First-principles data

We ran hybrid DFT (HSE06) on the (110) K2ZrF6 surface in C2/c (t_film = 11.3 Å) and found that its surface energy σ is 0.30 J m⁻².
We ran DFT (r2SCAN) on the (11-20) IrAg2CuAl4 surface in P3m1 (t_film = 6.3 Å) (remark: doubtful: the cells may differ in a second way, such as a distortion that only some of them made, so their differences needn't come from the stated change) and found that its surface energy σ is 1.35 J m⁻².
When the (11-20) corundum-type V2O3 surface in R-3c (t_film = 7.2 Å) is calculated with PET-OMat-S (machine-learned potential), the surface energy σ is 1.40 J m⁻².
We ran DFT (PBEsol) on the (100) Fr5AuBr4 surface in I4/mmm (t_film = 7.8 Å) and found that its surface energy σ is 0.18 J m⁻².
When the (010) Ba3Ge4 surface in Immm (t_film = 5.0 Å) is calculated with hybrid DFT (HSE06) (remark: doubtful: it includes the strain energy of another functional's geometry), the surface energy σ is 0.72 J m⁻².
We ran DFT (r2SCAN) on the (001) Nb4Ru surface in C2/m (t_film = 8.5 Å) and found that its surface energy σ is 2.59 J m⁻².
We ran hybrid DFT (HSE06) on the (100) Ga6PAs5 surface in C2 (t_film = 6.0 Å) and found that its surface energy σ is 0.72 J m⁻².
We ran DFT (r2SCAN) on the (110) surface of ZrPd5In4 in P4/mmm (9.4 Å film) and found that its surface energy σ is 0.92 J m⁻².
We ran vdW-DF3-opt2 on the (11-20) Ca2Au2PSb surface in P3m1 (t_film = 8.9 Å) (remark: doubtful: it includes the strain energy of another functional's geometry) and found that its surface energy σ is 0.77 J m⁻².
We ran hybrid DFT (HSE06) on the (001) surface of YAu3 in Pmmn (15.3 Å film) (remark: doubtful: it includes the strain energy of another functional's geometry) and found that its surface energy σ is 1.32 J m⁻².
When the (010) Ag2HgSiSe3Te surface in Cm (t_film = 8.3 Å) is calculated with vdW-DF2 (remark: doubtful: it includes the strain energy of another functional's geometry), the surface energy σ is 0.25 J m⁻².
We ran hybrid DFT (HSE06) on the (001) LaRuSn surface in C2/m (t_film = 14.9 Å) (remark: doubtful: it includes the strain energy of another functional's geometry) and found that its surface energy σ is 0.80 J m⁻².
When the (10-11) U2N3 surface in P-3m1 (t_film = 8.3 Å) is calculated with DFT (PBEsol), the surface energy σ is 1.43 J m⁻².
When the (11-20) PtAg2Cu3 surface in R3m (t_film = 4.1 Å) is calculated with hybrid DFT (HSE06) (remark: doubtful: it includes the strain energy of another functional's geometry), the surface energy σ is 1.33 J m⁻².
When the (110) BaTa2O6 surface in C2/m (t_film = 14.3 Å) is calculated with MACE-MPA-0 (machine-learned potential), the surface energy σ is 0.54 J m⁻².
We ran DFT (r2SCAN) on the (11-20) surface of NaN3 in R-3m (10.9 Å film) and found that its surface energy σ is 0.25 J m⁻².
When the (010) surface of TiMo in Pmmn (14.1 Å film) is calculated with DFT (PBEsol), the surface energy σ is 2.79 J m⁻².
When the (10-11) SrAs2O6 surface in P6_3/mcm (t_film = 5.9 Å) is calculated with DFT (PBEsol), the surface energy σ is 0.84 J m⁻².
We ran r²SCAN+SOC on the (11-20) PtCuAl surface in P-3m1 (t_film = 4.2 Å) (remark: doubtful: it includes the strain energy of another functional's geometry) and found that its surface energy σ is 1.55 J m⁻².
We ran Tersoff (force field) on the (100) GaAs surface in P4_2/mnm (t_film = 17.3 Å) and found that its surface energy σ is 0.65 J m⁻². In the lab, GaAs (zinc-blende, F-43m) shows a surface energy of 0.86 J/m² ((110) face).
We ran hybrid DFT (HSE06) on the (010) Y6PSe3S2 surface in C2/m (t_film = 11.8 Å) (remark: doubtful: it includes the strain energy of another functional's geometry) and found that its surface energy σ is 0.97 J m⁻².
We ran DFT (r2SCAN) on the (010) Cu2Ni3Sn2 surface in Cm (t_film = 9.7 Å) and found that its surface energy σ is 1.25 J m⁻².
We ran DFT (PBEsol) on the (010) surface of Hf2CoAu in P21/m (4.2 Å film) and found that its surface energy σ is 1.96 J m⁻².
We ran optB86b-vdW on the (10-10) Fe3As surface in P6_3/mmc (t_film = 4.3 Å) (remark: doubtful: it includes the strain energy of another functional's geometry) and found that its surface energy σ is 1.17 J m⁻².